First-principles data

Task: estimate the r2SCAN+U+rVV10 result for La4PtO8 [C2/m].
Answer: shear modulus 45 GPa and Young's modulus 118 GPa

Task: estimate the an optimally tuned hybrid (PBE-based, with a spin-orbit correction) result for K2Ga4O7 [C2/c].
Answer: calculated excess of the least direct gap over the band gap, by the optimally tuned hybrid 0.07 eV

Task: estimate the HSE06, as a correction to r2SCAN+rVV10 result for the (11-1) surface of Be2Ge2As3P [C2].
Answer: ionisation energy by HSE06 5.40 eV and electron affinity by HSE06 at the most stable face 4.09 eV

Q: What does r²SCAN give for a (001)-oriented α-BiAsO₄ surface?
A: The surface energy is 0.46 J/m2.

Q: What does PBEsol give for Nb₅Si₃ [I4/mcm, no. 140]?
A: The net magnetic moment is 0.00 μB/atom.

Task: estimate the r2SCAN+rVV10 result for ordered Cd₀.₈Zn₀.₂S [I4̄, no. 82].
Answer: density 4.73 g/cm³, energy above competing phases 6 meV/atom and cohesive energy 3.04 eV/atom

Task: estimate the r²SCAN result for a (331̄)-oriented Zn₃SeS₂ surface [Cc, no. 9].
Answer: surface energy 0.50 J/m2

Task: estimate the DD-RSH-CAM with spin-orbit coupling result for ordered CdSe₀.₅S₀.₅ [I4̄2d, no. 122].
Answer: calculated excess of the least direct gap over the band gap by DD-RSH-CAM 0.00 eV

Task: estimate the r2SCAN+rVV10 result for a (100)-oriented AgCuIn₂Te₂Se₂ surface [C2, no. 5] (remark: perhaps lowered by a distortion).
Answer: surface energy 0.70 J/m2

Q: What does r²SCAN give for a (110)-oriented chalcopyrite CuInSe₂ surface [I4̄2d, no. 122]?
A: The surface energy is 0.41 J/m2.

Q: What does PBEsol give for a (101)-oriented MgHg₂ surface [I4/mmm, no. 139]?
A: The work function is 4.28 eV.

Task: estimate the r²SCAN result for AgHg₂InS₄ [Cm, no. 8].
Answer: shear modulus 14 GPa and Young's modulus 39 GPa

Q: What does PET-MAD, on structures that it relaxed and DFT didn't give for a (131)-oriented MnCoB₃ surface [Cmcm, no. 63] (remark: on (131), next to Co)?
A: The barrier to splitting adsorbed H2 by a learned potential, which relaxed the structures is 0.16 eV and the transition-state energy for splitting H2 by a learned potential, which relaxed the structures is -0.12 eV.

Q: What does r²SCAN give for Zr₄BN [Imma, no. 74]?
A: The formation energy is -0.91 eV/atom.

Q: What does HSE06, as a correction to r2SCAN give for the (101) surface of behierite (TaBO₄)?
A: The electron affinity by HSE06 is 2.93 eV and the ionisation energy by HSE06 is 8.18 eV.

Q: What does r²SCAN give for a (210)-oriented C15 HfFe₂ surface [Fd3̄m, no. 227]?
A: The work function is 3.75 eV.

Q: What does PBEsol give for In₂Bi [P6₃/mmc, no. 194]?
A: The volume is 27.8 Å³/atom.

Q: What does r2SCAN+rVV10 give for Er₂C₂Te [C2/c, no. 15] (remark: 4f moments left out)?
A: The net magnetic moment is 0.00 μB/atom.

Q: What does r²SCAN give for a neutral N vacancy (V_{N}) in cubic NbN (at the N-rich extreme)?
A: The formation energy is 0.65 eV.

Q: What does r²SCAN give for the (001) surface of Fe3Ni4Ga [I4/mmm]?
A: The surface energy is 2.15 J/m2.

Q: What does r2SCAN+rVV10 give for Ba4O3 [R-3m]?
A: The exfoliation energy is 68.2 meV/Å² and the exfoliation energy without the dispersion term is 59.6 meV/Å².

Task: estimate the r²SCAN result for Zn(IO3)(OH) [Cc].
Answer: electronic permittivity by r2SCAN 3.34

Task: estimate the r2SCAN+rVV10 result for ZrNbGa [I4/mmm, no. 139].
Answer: bulk modulus 142 GPa

Q: What does r²SCAN give for Cs₂Te₄O₉ [I4̄2d, no. 122]?
A: The net magnetic moment is 0.00 μB/atom.